First-principles data

the gas-phase TS connecting the reactants NH₃ and Si(OCH₃)(OSiH₃)₃ with the products Si(OH)(OSiH₃)₃ and CH₃NH₂ (singlet path; second reactant: a molecular model of a methoxy group; surface modeled: silica) was studied in ωB97X-D3(BJ), where its length of the breaking H–N bond equals 1.01 Å, its Mayer bond order of the breaking H–N bond equals 0.98, its length of the breaking C–O bond equals 2.04 Å, its Mayer bond order of the breaking C–O bond equals 0.37, its H···O separation in the nascent bond equals 2.18 Å and its H–O Mayer bond order (forming bond) equals 0.00.
the transition state of the gas-phase addition OsO4 + NH3 → OsO2(NH2O)(OH) (singlet path) was studied in ωB97X-D3(BJ), where its length of the breaking H–N bond equals 1.09 Å, its Mayer bond order of the breaking H–N bond equals 0.79, its H···O separation in the nascent bond equals 1.46 Å, its H–O Mayer bond order (forming bond) equals 0.23, its N···O separation in the nascent bond equals 1.76 Å and its N–O Mayer bond order (forming bond) equals 0.55.
Within ωB97X-D3(BJ), the transition state of the gas-phase reaction Ru(cyclo[CHCHCHCHN])(EtCp) + C6H5OH → Ru(OC6H5)(EtCp) + cyclo[CHCHCHCHNH] (singlet path; second reactant: a molecular model of a phenolic hydroxyl; surface modeled: an oxidised carbon mask, or a resist) is found to have a H···N separation in the nascent bond of 1.21 Å and a H–N Mayer bond order (forming bond) of 0.59.
Within ωB97X-D3(BJ), the gas-phase reaction HN(CH3)2 + SiH(NH2)3 → H2 + Si(NH2)3(N(CH3)2) (second reactant: a molecular model of a hydride on nitride; surface modeled: silicon nitride) is found to have an internuclear separation of the reacting H–N bond in the first reactant of 1.01 Å, a MBO(H–N) for the reacting bond in the first reactant of 0.98, a Si–H bond length (reacting bond, second reactant) of 1.49 Å, a MBO of the reacting Si–H bond in reactant 2 of 0.95 and a Hirshfeld partial charge on the Si atom of the second reactant of 0.42 e.
Within ωB97X-D3(BJ), the pre-reaction complex in the gas-phase reaction of HN(CH₃)₂ with cyclo[OSiH₂OSiH₂OSiH₂OSiH₂] to give CH₃N(CH₃)SiH₂OSiH₂OSiH₂OSiH₂OH (singlet; second reactant: a molecular model of a siloxane ring of four Si; surface modeled: silica) is found to have a length of the H–N bond that is cleaved in the reaction of 1.02 Å, a Mayer bond order of the reaction's scissile H–N bond of 0.96, a length of the Si–O bond that is cleaved in the reaction of 1.66 Å, a Mayer bond order of the reaction's scissile Si–O bond of 1.00, a separation of the hydrogen and oxygen atoms between which the reaction forms a bond of 2.59 Å and a Mayer bond order of the new H–O bond made by the reaction of 0.00.
the transition state of the gas-phase silylation Nb(N(CH3)2)5 + SiH4 → Nb(N(CH3)2)4(SiH3) + HN(CH3)2 (singlet path) was studied in ωB97X-D3(BJ), where its H···N separation in the nascent bond equals 1.40 Å and its H–N Mayer bond order (forming bond) equals 0.28.